Computed values

Formula, Space group, System, Theory, Isotropic ¹⁴N hyperfine coupling a [MHz], Axial ¹⁴N hyperfine coupling b (A∥ = a + 2b) [MHz], Quadrupole coupling eQVzz/h of ¹⁴N [MHz], Field-gradient asymmetry η, Net spin on the atom (in its Voronoi cell) [electrons], Net s spin on the atom (in its PAW sphere) [electrons]
wurtzite AlN, P63mc, "Li on Al's site next to Mg on Al's site, charge 0, spin 3/2, about Cs symmetry, nucleus: N with 2 Al at 1.86 Å, 1 Li at 1.97 Å and 1 Mg at 2.08 Å, with the most spin", HSE06, 6.19, 11.4, 5.74, 0.16, 0.755, 0.016